## Mg15NiO16 (space group P4/mmm, no. 123)
r2SCAN+U results
bulk modulus: 169 GPa

## N2ScV (space group P6_3/mmc, no. 194)
DFT-r2SCAN results
bulk modulus: 272 GPa

## Cl5Ga3O (space group P-1, no. 2)
DFT-r2SCAN results
net magnetic moment: 0.00 μB/atom

## Ta5As4 (space group I4/m), (110) surface
DFT-r2SCAN results
surface energy: 1.04 J/m2

## CuS2Sc (space group Pnma, no. 62)
r2SCANh results
electronic permittivity: 7.83
lowest optical vibration at Γ: 52 cm⁻¹
highest vibration at Γ, with the longitudinal shift: 404 cm⁻¹

## HfMg2N2 (space group R-3m, no. 166)
r2SCAN+rVV10 results
formation energy: -1.33 eV/atom

## Nb5Te4 (space group I4/m, no. 87)
DFT-r2SCAN results
width of the hyperbolic range of photon energy: 0.00 eV
chroma C*: 5
lightness L*: 75
redness a*: 0.00
yellowness b*: 5
least plasma energy over polarisations: 2.55 eV

## Al12CdNi3Zn2 (space group I4_1/amd, no. 141)
DFT-r2SCAN results
formation energy: -0.22 eV/atom

## Cu6In3Lu2O12Sc (space group R-3, no. 148), temperature: 300, grain: 50
Boltzmann equation in r2SCAN+U results
mean width of the phonons, as a share of their frequency, at 300 K by the Boltzmann equation in r2SCAN+U: 1.36 %

## Ga2Te (space group P42/ncm), (113) surface
DFT-r2SCAN results
surface energy: 0.53 J/m2

## NOTi6(10-11) surface (space group P-31c, no. 163)
DFT-r2SCAN results
surface energy: 2.43 J/m2

## Sr4Au2BiAs (space group P4/mmm)
r2SCAN+rVV10 results
density: 7.38 g/cm³
energy above competing phases: 44 meV/atom
cohesive energy: 3.64 eV/atom